First-principles data

hydroxylated monoclinic HfO2(-111), with 2.3 terminal OH and 2.3 bridging OH per nm², one impact of a neutral 25 eV Ar atom, incident along the normal, on a line that passes 0.89 Å from O 1.8 Å below the top and 1.97 Å from O 1.3 Å below the top, slab at 0 K / r2SCAN molecular dynamics (remark: the total energy wasn't well conserved; one trajectory, not a mean) / greatest recoil energy of any of the slab's O atoms: 6.76 eV / greatest recoil energy of any of the slab's Hf atoms: 3.32 eV / greatest recoil energy of any of the slab's H atoms: 0.60 eV